First-principles data

* amorphous In-Ga-Zn-O (In:Ga:Zn = 5:1:3), O atom (bonded to 2 In and 2 Zn; 2.87 Å from the defect) at an O vacancy (charge +2; the missing O was bonded to 3 In and 1 Zn; nearest metals Zn at 2.2 Å, In at 2.4 Å, In at 2.5 Å, In at 2.6 Å and In at 3.0 Å): r2SCAN (remark: not checked against measurements; a learned potential made the glass; without the cell's charged background, about 0.2 eV higher per unit of positive charge; with the core hole its sign may differ) O 1s binding energy shift in the initial-state approximation, relative to the O mean in the pristine film 0.71 eV, initial-state O 1s core-level binding energy shift relative to the same atom in the defect-free structure 0.43 eV
* amorphous gallium-zinc oxide (1:1 Ga:Zn), O atom (of a hydroxyl; neighbours Ga at 1.85 Å (which has 4 O), Zn at 1.97 Å (4 O); H at 0.971 Å; 0.97 Å from the defect) at interstitial H (charge +1; as a hydroxyl; nearest metals Ga at 2.4 Å, Zn at 2.6 Å, Ga at 2.7 Å, Zn at 2.9 Å and Ga at 3.1 Å): r2SCAN (remark: not checked against measurements; a learned potential made the glass; without the cell's charged background, about 0.2 eV higher per unit of positive charge; with the core hole its sign may differ) O 1s binding energy shift in the initial-state approximation, relative to the O mean in the pristine film 0.84 eV, initial-state O 1s core-level binding energy shift relative to the same atom in the defect-free structure 1.35 eV